| crystal | symmetry | method | volume at 300 K with vibrations by PBEsol [Å³ per atom] |
|---|---|---|---|
| Rh4BaSb12 | Im-3 | PBEsol, at 300 K with vibrations | 24.15 |
| HfTi4Ta | P6/mmm | PBEsol, at 300 K with vibrations | 17.70 |
| Ga3PtSc2 | P3m1 | PBEsol, at 300 K with vibrations | 17.58 |
| Zr3P | Pnma | PBEsol, at 300 K with vibrations | 19.36 |
| Pd5HoGe | P4/mmm | PBEsol, at 300 K with vibrations | 16.41 |
| Pd2KSi2 | I4/mmm | PBEsol, at 300 K with vibrations | 18.67 |
| Sn3Nb2Zr3B | P63/mcm | PBEsol, at 300 K with vibrations | 18.78 |
| BaTaNbO6 | P3 | PBEsol, at 300 K with vibrations | 15.47 |